First-principles data

cubic Hg3Se2Br2 [I213, cubic], temperature: 300
functional: Boltzmann equation in r2SCAN+rVV10
mean lattice thermal conductivity at 300 K by the Boltzmann equation in r2SCAN: 0.47 W/(m K)

hexagonal Ba2GaGe3 [P-6m2, hexagonal]
functional: r2SCAN, from the optical spectrum
plasma energy of the free electrons: 3.97 eV